PtSi (Pnma), unsupported 1.12-nm-thick nanosheet with (100) faces, made, 16 atomic planes, Si termination top and bottom, bulk-truncated d12(Si–Pt) = 0.96 Å, 300 K, I ∥ [001] by PBEsol on rescaled r2SCAN geometries (remark: not checked against measurements) -> ballistic conductance per width 3.37 G₀/nm, ballistic conductance per cross-sectional area 0.234 ×10¹⁵ S/m², ratio to the bulk's ballistic conductance per area 0.587, ratio to the bulk's conductivity (at the same constant relaxation time) 0.378